Computed values

At the r2SCAN+rVV10 level, a Mg atom occupying a Zn lattice site (MgZn) in Y4Au3Zn in P4/mmm, tetragonal (substituted fraction x = 1/4) shows a density of states N(E) averaged over approximately EF ± 0.4 eV of 0.617 states/eV per atom.

At the DFT-r2SCAN level, Sc5TiRu6 in Cmmm, orthorhombic shows a density of states N(E) averaged over approximately EF ± 0.4 eV of 0.764 states/eV per atom.

At the HSEsol level, a neutral missing Pd atom (VPd) (site 3 of 4) in YNb2Pd9 in I4/mmm, tetragonal (24-atom supercell) shows a density of states N(E) averaged over approximately EF ± 0.4 eV of 0.312 states/eV per atom.

According to AM05, ordered Mg0.5Zn0.5Au in Immm, orthorhombic has a density of states N(E) averaged over approximately EF ± 0.4 eV of 0.242 states/eV per atom.

According to AM05, a neutral Ca-on-Pt antisite in Ca2PtNiN in P4/mmm (30-atom cell) has a density of states N(E) averaged over approximately EF ± 0.4 eV of 0.472 states/eV per atom.

At the DFT-HSE06 level, PtPb3Bi in P42/mnm, tetragonal shows a density of states N(E) averaged over approximately EF ± 0.4 eV of 0.380 states/eV per atom.

At the rVV10 level, a Ta atom occupying a W lattice site (TaW) in Ti2WMoTe8 in P-6m2, hexagonal (substituted fraction x = 1/4) shows a density of states N(E) averaged over approximately EF ± 0.4 eV of 0.512 states/eV per atom.

At the WC level, a neutral Pt vacancy in WPt12 in Im-3 (26-atom cell) shows a density of states N(E) averaged over approximately EF ± 0.4 eV of 1.093 states/eV per atom.

According to mBEEF, a neutral Al antisite on the Nb site (AlNb) in L21 NbCo2Al (32-atom supercell) has a density of states N(E) averaged over approximately EF ± 0.4 eV of 0.293 states/eV per atom, a spin polarization ratio near the Fermi energy of 79.62 %, a total magnetic moment per cell of 14 Bohr magnetons and a highest spin magnetic moment among all atomic sites of 1.153 Bohr magnetons.

At the DFT (LDA) level, NiAgAl2 in Fm-3m, cubic shows a density of states N(E) averaged over approximately EF ± 0.4 eV of 0.255 states/eV per atom and a mixing energy relative to NiAl and AgAl in the Pm-3m structure of 40.37 meV per atom.

At the rev-vdW-DF2 level, Pd2AuAgSn4 in P-3m1, trigonal shows a density of states N(E) averaged over approximately EF ± 0.4 eV of 0.414 states/eV per atom.

At the r2SCAN+D3(BJ) level, a neutral S vacancy (site 6 of 10) in NbW4S10 in Cm (30-atom cell) shows a density of states N(E) averaged over approximately EF ± 0.4 eV of 0.242 states/eV per atom.